{"compound": "surface-hydroxylated m-ZrO2(-111) (4.5 OH_br/nm²)", "system": "O atom (in C5HF6O2; bonded to C, and to Zr of the surface; one of 2 alike) of reacted hexafluoroacetylacetone (enol) (split into C5HF6O2 (on Zr) and H (on O)), at a coverage of 0.75/nm²", "method": "r2SCAN+rVV10", "remark": "other products may be lower", "bond length d(O-C) [Å]": 1.24, "O–Zr bond length to the surface [Å]": 2.39, "z coordinate relative to the highest non-hydrogen atom of the slab without adsorbate [Å]": 0.8}
{"compound": "TiCl4 adsorbed on the clean GaAs(110) surface", "system": "0.74 intact molecules per nm²", "method": "HSE06-D3//r2SCAN+rVV10", "remark": "the same calculation in r2SCAN+rVV10 missed its lab check", "adsorption energy (negative if bound) [eV]": -1.28}
{"compound": "low-density a-InGaZnO4 (ρ = 5.53 g/cm³)", "system": "O atom (neighbours Ga at 1.82 Å (which has 4 O), Zn at 1.94 Å (4 O), In at 2.13 Å (4 O); 2.93 Å from the defect) at an O vacancy holding one H (charge -1; as H on metal; the missing O was bonded to 1 In and 2 Ga; nearest metals Ga at 1.6 Å, In at 2.1 Å, Ga at 2.5 Å, Zn at 3.4 Å and In at 3.5 Å)", "method": "HSE06 ΔSCF on r2SCAN geometries", "remark": "not checked against measurements; a learned potential made the glass; metals trap two of the electrons, and in HSE06 such forms are almost never as stable as charge +1; includes a lasting rearrangement of the glass; without the cell's charged background, about 0.2 eV higher per unit of positive charge", "core-electron binding energy shift ΔCEBE of O 1s from the O mean in the defect-free film [eV]": 0.04}
{"compound": "β-Si3N4", "system": "substitutional Mn impurity at the Si site (MnSi)", "method": "HSE06", "Mn–N nearest-neighbour bond length for charge +1 [Å]": 1.73, "manganese displacement from the lattice site in the +1 charge state [Å]": 0.05, "Mn–N nearest-neighbour bond length for charge 0 [Å]": 1.80, "manganese displacement from the lattice site in the 0 charge state [Å]": 0.07, "Mn–N nearest-neighbour bond length for charge -1 [Å]": 1.84, "manganese displacement from the lattice site in the -1 charge state [Å]": 0.04}
{"compound": "reactant adduct in the vapor-phase ligand-exchange step GaF3 + Zn(C2H5)2 → Ga(C2H5)F2 + Zn(C2H5)F", "system": "S = 0", "method": "r2SCAN-D4//ωB97X-D3(BJ)", "remark": "not checked against measurements", "ΔH(298 K) relative to separated reactants [kJ/mol]": -59.3}
{"compound": "H_i defect in amorphous In-Zn oxide, cation ratio In:Zn = 1:5", "method": "HISS", "remark": "a learned potential made the glass; not checked against measurements; only 9 of 24 sites gave a value; a larger cell would probably lower r2SCAN's barrier at most sites", "standard deviation among sites of the lowest single-hop barrier for hydrogen hopping from a metal to a hydroxyl, charge state -1 [eV]": 0.22}
{"compound": "the gas-phase dissociation Fe(CO)2(NO) → Fe(CO)2 + NO", "method": "r2SCAN-D4//ωB97X-D3(BJ)", "remark": "not checked against measurements; the double hybrid and the other functionals disagree", "BDE at 0 K [eV]": 3.00}
{"compound": "the gas-phase dissociative electron attachment e⁻ + TaF4(OtBu) → TaF3(OtBu) + F⁻", "method": "B2GP-PLYP-D3(BJ)//ωB97X-D3(BJ)", "remark": "not checked against measurements", "0 K thermochemical limit for the reaction [eV]": 2.77}
{"compound": "bare W(110)", "system": "(cyclopentadienyl)tris(dimethylamido)hafnium adsorbed on a full inhibitor layer of diethyl sulfide (bound by Et2S → C2H5S* + C2H5*; 2.7 per nm²), less one molecule per cell,, 1.48 nm² cell, gas at 10 Pa", "method": "transition-state theory on r2SCAN+rVV10", "remark": "not checked against measurements; the inhibitors move aside, over an unknown barrier; with estimated vibrations", "lg θeq for molecular adsorption at 250 °C, with no reactions considered": -8.6}
{"compound": "isolated neutral Mn–Ta atom pair", "system": "spin treatment: unrestricted, state: lowest found", "method": "scalar-relativistic r2SCAN", "difference between the numbers of majority- and minority-spin electrons at 0.3 Å": 2, "difference between the numbers of majority- and minority-spin electrons at 0.35 Å": 4, "difference between the numbers of majority- and minority-spin electrons at 0.4 Å": 4, "difference between the numbers of majority- and minority-spin electrons at 0.45 Å": 2, "difference between the numbers of majority- and minority-spin electrons at 0.5 Å": 2, "difference between the numbers of majority- and minority-spin electrons at 0.6 Å": 2}
{"compound": "aqueous cleavage of the Hf-O bond of Hf(OH)3-OY(OH)2(H2O) (a cluster model of doped or mixed HfO2) by water", "system": "+3 explicit H2O, pure H2O, hydrolysis", "method": "r2SCAN-D4/SMD//B3LYP-D4", "remark": "this method missed its lab check; the change with temperature is unreliable; the metal has fewer neighbors than in many solids, so may react far more easily than its film; the metal may hold too few waters; ωB97M-V's barriers on metals are below measured ones; forms with a further bridge, which can be much lower, were left out", "log10 of the Eyring rate constant per bond (s⁻¹) in pure water at 80 °C": 4.7, "log10 of the Eyring rate constant per bond (s⁻¹) in pure water at 160 °C": 5.9}
{"compound": "Rh", "space_group": "Fm-3m", "system": "free-standing 0.4 nm thick (110) film, 3 atomic layers, 300 K, current along [1-10]", "method": "PBEsol + non-self-consistent spin-orbit coupling on rescaled r2SCAN geometries", "remark": "not checked against measurements; functionals differ widely on its moments; run without spin, though it may be magnetic", "ballistic Landauer conductance per width [G₀/nm]": 9.33, "conductance per unit cross-section in the ballistic limit [×10¹⁵ S/m²]": 1.80, "ballistic conductance per unit area relative to bulk": 0.790, "CRTA conductivity divided by the bulk value at identical τ": 0.525}
{"compound": "clean Cu(111)", "system": "reaction Ru(tmm)(CO)3 → Ru(tmm)(CO)2* + CO* (Ru(tmm)(CO)3 = tricarbonyl(trimethylenemethane)ruthenium) at a full inhibitor layer of ethanethiol (bound by EtSH → C2H5S* + ½ H2; 6.1 per nm²), surface cell area 1.48 nm², p = 10 Pa", "method": "transition-state theory on r2SCAN+rVV10", "remark": "not checked against measurements; a surface atom is drawn up, over an unknown barrier; no saddle was found; the product can fall back, so it assumes a further step that takes 1 s; the products lie above the transition state; with estimated vibrations", "log10 of the net rate per site in s⁻¹ at 150 °C, ignoring competing reactions": -30.2, "log10 of the net rate per site in s⁻¹ at 250 °C, ignoring competing reactions": -27.0, "log10 of the net rate per site in s⁻¹ at 350 °C, ignoring competing reactions": -24.7}
{"compound": "the second intermediate in the aqueous cleavage of the Si-N bond of SiF3-NHSiH3 (a cluster model of silicon nitride) by NH2OH (by its O)", "system": "3 further explicit waters, etchant at 1 mol/L, associative path; at this point: adduct", "method": "B3LYP-D4/C-PCM", "Si–N distance to the leaving group [Å]": 1.710, "interatomic distance between Si and O in the new bond [Å]": 1.732, "angle between the newly formed bond and the leaving-group bond [°]": 124}
{"compound": "polar orthorhombic (Pca21) Hf0.5Zr0.5O2 with Ca on 3.12% of the cation sites, compensating vacancies on 1.56% of the O sites and uncompensated vacancies on 1.56% of the O sites", "system": "stress-free, one quasi-random Zr16Hf15CaO62 cell, uniform polarization reversal through the tetragonal structure", "method": "LDA", "remark": "not checked against measurements", "barrier height for polarization switching [meV per formula unit]": 47.9, "energy of the switched state referenced to the as-built state, dopants staying on the same sites [meV per formula unit]": 21.9, "c-axis spontaneous polarization, half the polarization change on switching [μC/cm2]": 51.4}
{"compound": "clean TiN(100)", "system": "reaction Ru(dmbd)(CO)3 → Ru(CO)3* + dmbd* (Ru(dmbd)(CO)3 = tricarbonyl(2,3-dimethylbutadiene)ruthenium) at a full inhibitor layer of butanal (bound by butanal → C4H7O* + ½ H2; 5.6 per nm²), less one molecule per cell,, surface cell area 1.78 nm², p = 10 Pa", "method": "transition-state theory on optB88-vdW//r2SCAN+rVV10", "remark": "not checked against measurements; from a constrained structure, not a true saddle; its electronic state is in doubt; the final products' energy is unknown; the inhibitors move aside, over an unknown barrier; with estimated vibrations", "log10 of the net rate per site in s⁻¹ at 150 °C, ignoring competing reactions": -43.1, "log10 of the net rate per site in s⁻¹ at 250 °C, ignoring competing reactions": -35.5, "log10 of the net rate per site in s⁻¹ at 350 °C, ignoring competing reactions": -30.3}
{"compound": "CHF3 on 1 ML H-capped Si(111) (one H atop each top Si)", "system": "0.87 intact molecules per nm²", "method": "HSE06-D3//r2SCAN+rVV10", "remark": "not checked against measurements", "adsorption energy (negative if bound) [eV]": -0.14}
{"compound": "first transition state in the aqueous cleavage of the Si-O bond of Si(NHSiH3)(OSiH3)(OH)-OSiH3 (a cluster model of silicon oxynitride) by OH⁻", "system": "3 further explicit waters, etchant at 1 mol/L, associative path; at this point: Si-O forms and H transfer", "method": "B3LYP-D4/C-PCM", "Si–O distance to the leaving group [Å]": 1.667, "unsigned wavenumber of the imaginary mode [cm-1]": 135, "d(Si–O) of the forming bond [Å]": 2.520, "angle between the forming bond and the leaving-group bond [°]": 175}
{"compound": "bare C54-TiSi2(001)", "system": "reaction HfI4 → HfI3* + I*, 1.57 nm² cell", "method": "rev-vdW-DF2//r2SCAN+rVV10", "remark": "r2SCAN+rVV10 missed its lab check on barriers; other bonds change too; the saddle may be that of another motion; the slab has a lower form", "transition-state energy relative to the adsorbed state [eV]": 0.47, "transition-state energy referenced to the reactants at infinite separation [eV]": -4.15}
{"compound": "gaseous SiMe3(dmp)", "system": "dmp: 3-dimethylaminopropyl", "method": "PBE0-D3(BJ)", "r(Si-C) between the central atom and the ligand [Å]": 1.877, "r(Si-N) between the central atom and the ligand [Å]": 4.739, "IAO partial charge of the central Si atom [e]": 1.19, "Bader charge of the central Si atom [e]": 2.84}
{"compound": "isolated neutral Ge–As atom pair", "system": "lowest-lying state found, taken as positive with the positive pole at As", "method": "scalar-relativistic r2SCAN", "dipole moment μ at an interatomic distance of 0.25 Å [D]": 1.25, "dipole moment μ at an interatomic distance of 0.3 Å [D]": 0.99, "dipole moment μ at an interatomic distance of 0.35 Å [D]": 0.76, "dipole moment μ at an interatomic distance of 0.4 Å [D]": 0.57, "dipole moment μ at an interatomic distance of 0.45 Å [D]": 0.75, "dipole moment μ at an interatomic distance of 0.5 Å [D]": 0.41}
{"compound": "reaction Ru(C6H6)(chd)* → Ru(C6H6)* + chd* on Ru(0001) precovered with 7.5 O per nm²", "system": "1.59 nm² cell, chd: 1,3-cyclohexadiene", "method": "rev-vdW-DF2", "remark": "this method missed its lab check on clean surfaces' barriers", "activation barrier relative to the adsorbed reactant [eV]": 3.64, "ETS − E(gas-phase reactant) [eV]": 2.22}
{"compound": "the reaction AlH2(acac)* → AlH2* + acac* on Ir(111)", "system": "acac: acetylacetonate", "method": "optB88-vdW//rev-vdW-DF2", "remark": "this method puts whole depositions too far uphill; a bond is so stretched that an adsorbate may be little more than its pieces", "ΔrE for separately adsorbed species [eV]": 1.56}
{"compound": "second transition state in the aqueous cleavage of the Si-H bond of SiH(SiH3)2-H (a cluster model of silicon) by F⁻", "system": "4 further explicit waters, etchant at 1 mol/L, associative path; at this point: Si-H breaks and H transfer", "method": "ωB97M-V/SMD//B3LYP-D4", "Si-H WBO (bond to leaving group)": 0.16, "intrinsic atomic orbital (IAO) charge on the Si center [e]": 0.67, "IAO atomic charge on the departing H atom [e]": -0.23}